DFT results

formula  space group  case  theory  remark  result
amorphous Ga-Zn-O with Ga:Zn = 2:1  -  Ga atom (with a share of the trapped electrons; neighbours O at 1.83, 1.89 and 1.90 Å; nearest metal Ga at 2.47 Å; 1.27 Å from the defect) at an O vacancy with one H 3.5 Å away (charge -1; as H on metal; the missing O was bonded to 2 Ga and 1 Zn; the metals nearest to the vacant site are Ga at 1.3 Å, Ga at 1.8 Å, Zn at 2.1 Å, Ga at 3.2 Å and Ga at 3.5 Å)  r²SCAN ΔSCF  not checked against measurements; a learned potential made the glass; metals trap two of the electrons; without the cell's charged background, about 0.2 eV higher per unit of positive charge  Ga 2p chemical shift in binding energy, referenced to the average of all Ga sites in the defect-free film -0.93 eV
IrO2  P42/mnm  Ti migration by the vacancy mechanism, on Ir's site, paired with a vacancy of Ir  optB86b-vdW on r²SCAN geometries  the same calculation in r2SCAN missed its lab check; a lower path may be missing  extrinsic diffusion activation energy (fixed vacancy concentration) 4.45 eV